Computed values

According to DD-r2SCANH with spin-orbit coupling, PaBO4 (space group I4_1/amd, No. 141) has an Eg^dir − Eg (DD-r2SCANH) of 0.07 eV.
According to DD-r2SCANH, tetragonal lithium metaborate has an Eg^dir − Eg (DD-r2SCANH) of 0.05 eV.
According to DD-r2SCANH with spin-orbit coupling, potassium orthotungstate (K2WO4) (space group C2/m, No. 12) has an Eg^dir − Eg (DD-r2SCANH) of 0.21 eV.
At the DD-r2SCANH with spin-orbit coupling level, sulvanite Cu3VS4 (space group P-43m) shows an Eg^dir − Eg (DD-r2SCANH) of 0.38 eV.
According to DD-r2SCANH with spin-orbit coupling, CuKrAt (space group P4/nmm, No. 129) has an Eg^dir − Eg (DD-r2SCANH) of 0.00 eV.
At the DD-r2SCANH with spin-orbit coupling level, double perovskite barium magnesium tungstate (space group Fm-3m, No. 225) shows an Eg^dir − Eg (DD-r2SCANH) of 0.06 eV.
At the DD-r2SCANH level, calcium ferrite-type TiScNaO4 shows an Eg^dir − Eg (DD-r2SCANH) of 0.10 eV.
According to DD-r2SCANH, LiAl3B2O8 (space group Pmc21) has an Eg^dir − Eg (DD-r2SCANH) of 0.05 eV.
At the DD-r2SCANH with spin-orbit coupling level, BaTa2O6 (space group P-31m) shows an Eg^dir − Eg (DD-r2SCANH) of 0.18 eV.
At the DD-r2SCANH with spin-orbit coupling level, CsBr2F (space group P4/mmm) shows an Eg^dir − Eg (DD-r2SCANH) of 0.00 eV.
According to DD-r2SCANH, NaScO2 (space group P63/mmc) has an Eg^dir − Eg (DD-r2SCANH) of 0.56 eV.
At the DD-r2SCANH level, scandium oxide hydroxide (ScO(OH)) (space group Cmc2_1, No. 36) shows an Eg^dir − Eg (DD-r2SCANH) of 0.00 eV.